amorphous InGaZnO4 with a low mass density of 4.75 g cm⁻³, O atom (neighbours Ga at 1.82 Å (which has 4 O), Zn at 1.97 Å (4 O), Zn at 2.03 Å (4 O); H at 2.29 Å; 2.29 Å from the defect) at an O vacancy holding one H (charge -1; as H on metal; the missing O was bonded to 3 In; nearest metals In at 1.6 Å, In at 1.9 Å, In at 2.1 Å, Zn at 3.0 Å and Zn at 3.3 Å); LAK ΔSCF on r2SCAN geometries (remark: not checked against measurements; a learned potential made the glass; it may ionize in a larger cell; metals trap two of the electrons, and in HSE06 such forms are almost never as stable as charge +1; without the cell's charged background, about 0.2 eV higher per unit of positive charge); O 1s core-level binding energy shift relative to the O average in the defect-free film -0.71 eV
low quartz (O2Si), H–C defect pair (H_i–C_O), charge +1, atom: O with 2 Si at 1.61 to 1.64 Å, 2.6 Å from the defect; PBEsol ΔSCF on r2SCAN geometries (remark: such values missed their lab check; less sure, as charge may have moved towards the hole); binding-energy shift of the O 1s photoemission peak from its position in the defect-free material 0.89 eV